First-principles data

According to DFT-r2SCAN, MgRh2Sn4 in #166 has an average QTAIM atomic volume of Mg of 7.4 Å³, an average QTAIM atomic volume of Rh of 22.5 Å³ and an average QTAIM atomic volume of Sn of 25.2 Å³. According to DFT-r2SCAN, Y2BiO5 in #14 has an average QTAIM atomic volume of Y of 12.4 Å³, an average QTAIM atomic volume of Bi of 16.2 Å³ and an average QTAIM atomic volume of O of 13.7 Å³. According to DFT-r2SCAN, Hf2SnF11 in #72 has an average QTAIM atomic volume of Hf of 9.6 Å³, an average QTAIM atomic volume of Sn of 12.7 Å³ and an average QTAIM atomic volume of F of 14.2 Å³. At the r2SCAN+U level, NaCeP2O7 in #62 shows an average QTAIM atomic volume of Na of 8.6 Å³, an average QTAIM atomic volume of Ce of 17.6 Å³, an average QTAIM atomic volume of P of 2.8 Å³ and an average QTAIM atomic volume of O of 16.0 Å³. According to DFT-r2SCAN, V2MoRh in #63 has an average QTAIM atomic volume of V of 10.1 Å³, an average QTAIM atomic volume of Mo of 17.1 Å³ and an average QTAIM atomic volume of Rh of 18.4 Å³. At the DFT-r2SCAN level, Co7NiP4 in #6 shows an average QTAIM atomic volume of Co of 9.7 Å³, an average QTAIM atomic volume of Ni of 9.9 Å³ and an average QTAIM atomic volume of P of 12.5 Å³. At the DFT-r2SCAN level, half-Heusler VRuSb shows an average QTAIM atomic volume of V of 11.6 Å³, an average QTAIM atomic volume of Ru of 20.3 Å³ and an average QTAIM atomic volume of Sb of 22.3 Å³. At the r2SCAN+rVV10 level, C9H5N3 in #14 shows an average QTAIM atomic volume of C of 9.7 Å³, an average QTAIM atomic volume of H of 6.4 Å³ and an average QTAIM atomic volume of N of 18.2 Å³. At the DFT-r2SCAN level, Li4Dy3BiS8 in #166 shows an average QTAIM atomic volume of Li of 4.0 Å³, an average QTAIM atomic volume of Dy of 15.4 Å³, an average QTAIM atomic volume of Bi of 20.5 Å³ and an average QTAIM atomic volume of S of 31.0 Å³. At the r2SCAN+U level, NaMnAsO4 in Pnma shows an average QTAIM atomic volume of Na of 8.2 Å³, an average QTAIM atomic volume of Mn of 10.8 Å³, an average QTAIM atomic volume of As of 7.8 Å³ and an average QTAIM atomic volume of O of 15.7 Å³. According to r2SCAN+rVV10, Rb2TlHgCl5 in #63 has an average QTAIM atomic volume of Rb of 27.7 Å³, an average QTAIM atomic volume of Tl of 33.2 Å³, an average QTAIM atomic volume of Hg of 20.0 Å³ and an average QTAIM atomic volume of Cl of 31.7 Å³. At the r2SCAN+U+rVV10 level, Ag4MnCl6F in #216 shows an average QTAIM atomic volume of Ag of 22.4 Å³, an average QTAIM atomic volume of Mn of 10.3 Å³, an average QTAIM atomic volume of Cl of 28.7 Å³ and an average QTAIM atomic volume of F of 13.7 Å³. According to r2SCAN+U+rVV10, Tl2MoBr4Cl2 in #12 has an average QTAIM atomic volume of Tl of 30.2 Å³, an average QTAIM atomic volume of Mo of 13.1 Å³, an average QTAIM atomic volume of Br of 32.6 Å³ and an average QTAIM atomic volume of Cl of 27.8 Å³. According to r2SCAN+rVV10, C10H11NO4 in #2 has an average QTAIM atomic volume of C of 8.2 Å³, an average QTAIM atomic volume of H of 5.7 Å³, an average QTAIM atomic volume of O of 17.3 Å³ and an average QTAIM atomic volume of N of 11.1 Å³. At the r2SCAN+rVV10 level, Rb2KGeBr5 in Cmc21 shows an average QTAIM atomic volume of Rb of 29.1 Å³, an average QTAIM atomic volume of K of 22.7 Å³, an average QTAIM atomic volume of Ge of 19.4 Å³ and an average QTAIM atomic volume of Br of 41.1 Å³. At the DFT-r2SCAN level, ZrNb2Ru in Immm shows an average QTAIM atomic volume of Zr of 14.1 Å³, an average QTAIM atomic volume of Nb of 17.4 Å³ and an average QTAIM atomic volume of Ru of 22.1 Å³. According to DFT-r2SCAN, Sc5RuAg4 in #123 has an average QTAIM atomic volume of Sc of 11.7 Å³, an average QTAIM atomic volume of Ru of 25.5 Å³ and an average QTAIM atomic volume of Ag of 26.9 Å³. According to r2SCAN+rVV10, LaSnSb2 in #123 has an average QTAIM atomic volume of La of 22.4 Å³, an average QTAIM atomic volume of Sn of 27.2 Å³ and an average QTAIM atomic volume of Sb of 30.9 Å³. According to r2SCAN+rVV10, C9H6FeO8 in P-1 has an average QTAIM atomic volume of Fe of 8.0 Å³, an average QTAIM atomic volume of H of 6.6 Å³, an average QTAIM atomic volume of C of 8.4 Å³ and an average QTAIM atomic volume of O of 17.7 Å³. At the DFT-r2SCAN level, Fe3Rh3Pd2 in Immm shows an average QTAIM atomic volume of Fe of 10.3 Å³, an average QTAIM atomic volume of Rh of 16.6 Å³ and an average QTAIM atomic volume of Pd of 15.4 Å³. According to DFT-r2SCAN, La2ZrAg in #123 has an average QTAIM atomic volume of La of 26.7 Å³, an average QTAIM atomic volume of Zr of 32.7 Å³ and an average QTAIM atomic volume of Ag of 28.6 Å³. At the r2SCAN+U+rVV10 level, NiCo2O6 in #64 shows an average QTAIM atomic volume of Ni of 6.7 Å³, an average QTAIM atomic volume of Co of 6.7 Å³ and an average QTAIM atomic volume of O of 11.6 Å³. According to DFT-r2SCAN, Ag2InGa2 in #194 has an average QTAIM atomic volume of Ag of 21.3 Å³, an average QTAIM atomic volume of In of 21.5 Å³ and an average QTAIM atomic volume of Ga of 19.2 Å³. According to DFT-r2SCAN, Sr2Ir2In in #71 has an average QTAIM atomic volume of Sr of 19.1 Å³, an average QTAIM atomic volume of Ir of 29.9 Å³ and an average QTAIM atomic volume of In of 24.6 Å³.